[DFT-r2SCAN] ThRh2Ge2 [I4/mmm], (103) surface (remark: on (103), nearest to Rh): dissociative adsorption barrier of gas-phase H2 (r2SCAN) = 0.18 eV, dissociation barrier of adsorbed H2 (r2SCAN) = 0.34 eV, r2SCAN TS energy for H2 dissociation relative to the gas-phase molecule and clean surface = 0.18 eV, r2SCAN dissociative adsorption energy of H2 (adjacent fragments) = 0.13 eV
[DFT-r2SCAN] LuPtGa [Pnma, #62], (210)-oriented surface: dissociative adsorption barrier of gas-phase H2 (r2SCAN) = 0.04 eV, r2SCAN dissociative adsorption energy of H2 (adjacent fragments) = -0.73 eV, r2SCAN energy change on adsorption of H2 without dissociation = -0.18 eV
[DFT-r2SCAN] NiB [Cmcm], (111) surface (remark: on (111), nearest to B and Ni): dissociative adsorption barrier of gas-phase H2 (r2SCAN) = 0.35 eV, r2SCAN TS energy for H2 dissociation relative to the gas-phase molecule and clean surface = 0.35 eV
[DFT-r2SCAN] ThCu2AsN [Cmcm, #63], (112)-oriented surface (remark: on (112), nearest to Cu): dissociative adsorption barrier of gas-phase H2 (r2SCAN) = 0.37 eV, dissociation barrier of adsorbed H2 (r2SCAN) = 0.53 eV, r2SCAN TS energy for H2 dissociation relative to the gas-phase molecule and clean surface = 0.37 eV, r2SCAN dissociative adsorption energy of H2 (adjacent fragments) = 0.06 eV
[DFT-r2SCAN] PtGaAl [F-43m, #216], (111)-oriented surface: dissociative adsorption barrier of gas-phase H2 (r2SCAN) = 0.55 eV, r2SCAN TS energy for H2 dissociation relative to the gas-phase molecule and clean surface = 0.55 eV, r2SCAN dissociative adsorption energy of H2 (adjacent fragments) = -0.06 eV
[DFT-r2SCAN] ThGeSb [P4/nmm, #129], (001)-oriented surface: dissociative adsorption barrier of gas-phase H2 (r2SCAN) = 0.86 eV, r2SCAN TS energy for H2 dissociation relative to the gas-phase molecule and clean surface = 0.86 eV, r2SCAN dissociative adsorption energy of H2 (adjacent fragments) = -0.07 eV